DFT results

At the r2SCAN+rVV10 level, a (001)-oriented surface of scheelite-type CaZnF4 shows a specific surface energy of 0.74 J m-2. According to Boltzmann equation in r2SCAN, HfZrO4 (P21/c) has a coherence fraction κ_C/(κ_P + κ_C) at room temperature from r2SCAN BTE calculations of 2.88 %, a r2SCAN Boltzmann-transport lattice thermal conductivity anisotropy (highest/lowest direction) at room temperature of 1.33, a minimum over directions of the lattice thermal conductivity κ_l at room temperature from r2SCAN Boltzmann transport of 12.85 W m-1 K-1, a mean fractional phonon linewidth at room temperature from r²SCAN Boltzmann transport calculations of 1.77 %, an average κ_L at room temperature (BTE, r2SCAN) of 14.44 W m-1 K-1 and a mean phonon thermal conductivity κ_ph at room temperature and 20 nm grain size calculated with the r2SCAN functional of 5.91 W m-1 K-1.